Calculated properties

tetragonal IrNi4 (space group I4/mmm) | LDA | total magnetic moment per atom: 0.28 μ_B/atom
LiMnBiO (space group Pmma) | r2SCAN+rVV10 | total magnetic moment per atom: 0.00 μ_B/atom
tetragonal Ag5CoAl4 (space group P4/mmm), cell parameters taken from Ir5CoAl4 | BEEF-vdW | total magnetic moment per atom: 0.13 μ_B/atom
tetragonal BaVMnP2 (space group I-4m2), biaxially strained by -2.25% in the (001) plane | LDA | total magnetic moment per atom: 0.14 μ_B/atom